Computed values

| Formula | Case | Theory | Remark | Result |
|---|---|---|---|---|
| vacuum-separated HfO₂ (111) slab containing 5 cation layers and constructed from the monoclinic structure (space group P21/c) | with 2 × (O replaced by NH) on each face per 49 Å² cell | r²SCAN+rVV10 | not checked against measurements | average nearest-neighbour bond length in cation plane 1 counted inwards from the surface (mean of upper and lower faces) 2.120 Å; average nearest-neighbour bond length in cation plane 2 counted inwards from the surface (mean of upper and lower faces) 2.126 Å; average nearest-neighbour bond length in cation plane 3 counted inwards from the surface (mean of upper and lower faces) 2.123 Å |
| substrate-free ZrO₂ film with a thickness of 6 cation layers, cut parallel to the (011) plane of the polar Pca21 crystal | polar axis c, 1×2 cell, with 1 × (O²⁻ added on the positive face and O²⁻ taken off on the negative face) per 76 Å² cell | r²SCAN+rVV10 | not checked against measurements | mean metal–ligand bond distance ⟨d⟩ in metal layer 1 numbered from the positive polar face 2.087 Å; mean metal–ligand bond distance ⟨d⟩ in metal layer 2 numbered from the positive polar face 2.161 Å; mean metal–ligand bond distance ⟨d⟩ in metal layer 3 numbered from the positive polar face 2.154 Å; mean metal–ligand bond distance ⟨d⟩ in metal layer 4 numbered from the positive polar face 2.132 Å; mean metal–ligand bond distance ⟨d⟩ in metal layer 5 numbered from the positive polar face 2.139 Å; mean metal–ligand bond distance ⟨d⟩ in metal layer 6 numbered from the positive polar face 2.075 Å |
| freestanding (001)-oriented tetragonal Hf₀.₅Zr₀.₅O₂ (P42/nmc) thin film with a thickness of 6 cation layers | indexed on a 3.6 × 3.6 × 5.2 Å cell, Hf and Zr in alternate planes, 2×1 cell, bare | r²SCAN+rVV10 | not checked against measurements; it may have no barrier to the lower form; only metastable | average nearest-neighbour bond length in cation plane 1 counted inwards from the surface (mean of upper and lower faces) 2.049 Å; average nearest-neighbour bond length in cation plane 2 counted inwards from the surface (mean of upper and lower faces) 2.110 Å; average nearest-neighbour bond length in cation plane 3 counted inwards from the surface (mean of upper and lower faces) 2.131 Å |